* W2B (space group I4/mcm), (112) surface: RPBE workfunction 4.11 eV
* La2Sc3Ga4 (space group P21/c), (101) surface: r²SCAN+rVV10 workfunction 3.22 eV
* MnFe8(301) surface (space group I4/mmm): r²SCAN workfunction 4.73 eV
* In3Te2(01-12) surface (space group R-3m): r²SCAN+rVV10 workfunction 4.26 eV
* Pt3CuAl (space group Cmcm), (151) surface: r²SCAN workfunction 5.21 eV
* PtTl (space group P63/mmc), (21-30) surface: RPBE workfunction 4.20 eV
* Ti2NbPd(111) surface (space group Fm-3m): r²SCAN workfunction 4.21 eV
* ThIr3 (space group Pm-3m), (210) surface: r²SCAN workfunction 3.87 eV
* W3Si4 (space group I4/mmm), (103) surface: r²SCAN workfunction 4.98 eV
* HfMoTc(011) surface (space group Imma): r²SCAN workfunction 3.17 eV
* GdMg2Ru(010) surface (space group Cmcm): r²SCAN workfunction 2.84 eV
* Ti6Rh7Ga16 (space group Fm-3m), (100) surface: r²SCAN workfunction 4.39 eV
* ordered Zr0.25Ti0.75(11-21) surface (space group P6_3/mmc): PBEsol workfunction 3.71 eV
* CaNd5Mg3 (space group P63/mcm), (10-10) surface: r²SCAN workfunction 3.25 eV
* V7Mo(01-12) surface (space group R-3m): r²SCAN workfunction 4.68 eV
* Zr2Ti3Ge4(120) surface (space group Pnma): r²SCAN workfunction 3.95 eV
* LiMg3Rh2 (space group Fd-3m), (111) surface: r²SCAN workfunction 3.11 eV
* Pr2InGe2 (space group P4/mbm), (310) surface: r²SCAN workfunction 3.35 eV
* HfZr4N4 (space group I4/m), (001) surface: r²SCAN+rVV10 workfunction 2.85 eV
* Rh2AuSn4(510) surface (space group C2/m): r²SCAN workfunction 4.52 eV
* Ti3Ru4Si(12-38) surface (space group R-3m): r²SCAN workfunction 3.86 eV
* ScHfOs2(331) surface (space group Fm-3m): r²SCAN workfunction 4.03 eV
* LaNiBN(114) surface (space group P4/nmm), no spin: r²SCAN workfunction 2.29 eV
* Zr3SnN (space group Pm-3m), (110) surface: r²SCAN workfunction 3.18 eV
* CaAu6(100) surface (space group C2/c): r²SCAN workfunction 3.62 eV
* Ca2InN(011) surface (space group Cmcm): r²SCAN workfunction 2.92 eV
* Hf2ZnAl3(11-22) surface (space group P6_3/mmc): r²SCAN workfunction 4.07 eV
* TaFeAs (space group Pnma), (110) surface: r²SCAN workfunction 4.68 eV
* NbSi2(111) surface (space group Cmcm): r²SCAN workfunction 4.42 eV [experiment: NbSi2 (P6222): work function = 4.34 eV]
* BaPd5Sn3(130) surface (space group Cmcm): r²SCAN workfunction 3.86 eV
* fluorite-type PtAl2 (space group Fm-3m), (211) surface: r²SCAN workfunction 4.21 eV
* Sc5SiTe5(101) surface (space group C2/m): r²SCAN workfunction 4.02 eV